* Si(100)-(2×1), with one OH and one H on each dimer, and every OH on the same side of the row, band of the antisymmetric Mo-O stretch of O bonded to Mo (one mode per cell) at the reacting site after the step O-H* + MoO2Cl2 → O-MoO2Cl* + HCl, 1.2 nm² cell: PBEsol (remark: not checked against measurements; the product may have lower forms) IR intensity per cell from the dynamic dipole normal to the surface 82 km/mol
* amorphous SiO₂ surface model (OH coverage = 4.1 nm⁻²), band of the rock of CH3 bonded to N (the 3rd highest in wavenumber of 3 such; 4 modes per cell) at the reacting site before the step O-H* + O-Hf(C5H5)(NMe2)2* → (O)2Hf(C5H5)(NMe2)* + HNMe2 (earlier: HfCp(NMe2)3 binds at O-H and loses NMe2 as HNMe2), 1.5 nm² cell: PBEsol (remark: not checked against measurements; one small patch, and a learned potential made the glass) IR intensity per cell from the dynamic dipole normal to the surface 3.4 km/mol